Calculated properties

Within r2SCAN, FeCo₂Pb (space group Fm-3m) is found to have a density of states within about 0.2 eV of the Fermi level of 0.169 states/eV per atom, a mean Fermi velocity of 9.453 10⁵ m/s, a spin polarisation near the Fermi level of 80.75 %, a shear modulus (Hill average) of 58.32 GPa, a Young's modulus (Hill average) of 156.0 GPa and an elastic constant C11 of 216.2 GPa.
CoAuSn₂ (space group P-3m1) was studied in LDA, where its density of states within about 0.2 eV of the Fermi level equals 0.572 states/eV per atom and its mean Fermi velocity equals 6.148 10⁵ m/s.
Within LDA, B2 MoW (space group Pm-3m) is found to have a density of states within about 0.2 eV of the Fermi level of 0.520 states/eV per atom and a mean Fermi velocity of 6.570 10⁵ m/s.
MgHg₃S₂Se₂ (space group R-3m) (fixed MgPb₃S₂Se₂ cell) was studied in PBEsol, where its density of states within about 0.2 eV of the Fermi level equals 0.492 states/eV per atom.
Within r2SCAN+D3(BJ), 1T-PtSe2 (space group P-3m1) is found to have a density of states within about 0.2 eV of the Fermi level of 0.154 states/eV per atom and a mean Fermi velocity of 3.427 10⁵ m/s.
CaRuC (space group P4/nmm) (at a pressure of 4.5 GPa) was studied in r2SCAN, where its density of states within about 0.2 eV of the Fermi level equals 0.482 states/eV per atom.
Within TM, Ag₂CuAlTe₄ (space group I-4) is found to have a density of states within about 0.2 eV of the Fermi level of 0.704 states/eV per atom.
Hf3ZrCN2 (space group R3m) (+4.5% uniaxial strain along [11-20]) was studied in LDA, where its density of states within about 0.2 eV of the Fermi level equals 0.418 states/eV per atom.
Ni₅AlSe₂ (space group I4/mmm) (biaxial ε∥ = +2.25%, (001) plane) was studied in r2SCAN+rVV10, where its density of states within about 0.2 eV of the Fermi level equals 0.556 states/eV per atom, its energy relative to the unstrained cell equals 6.162 meV/atom and its mean in-plane stress, positive in tension equals 3.009 GPa.
Within LDA, PtCoNi₂B₄ (space group Pm) is found to have a density of states within about 0.2 eV of the Fermi level of 0.507 states/eV per atom.
HfSTe (space group R-3m) (at a pressure of 4 GPa) was studied in rev-vdW-DF2, where its density of states within about 0.2 eV of the Fermi level equals 0.286 states/eV per atom.
Co4PtNi4 (space group I4/mmm) was studied in r2SCAN, where its density of states within about 0.2 eV of the Fermi level equals 0.832 states/eV per atom, its spin polarisation near the Fermi level equals -66.37 % and its largest spin moment on one atom equals 1.939 μB.